r²SCAN molecular dynamics predicts that the recoil ejection of OH from the surface of initially bare amorphous HfO2, then modified (added HBr: 0.8 per nm²) (kick along the outward normal to the group OH as a whole, which has 2 O-Hf bonds to the surface and whose O lies 1.17 Å below the highest atom, 1.19 nm² cell at 0 K, one trajectory after a recoil of 8.44 eV) (remark: a learned potential made the glass) has an out-of-plane translational kinetic energy of the OH group at time 62.64 fs of 0.93 eV and an out-of-plane translational kinetic energy of the OH group at time 79.29 fs of 0.69 eV.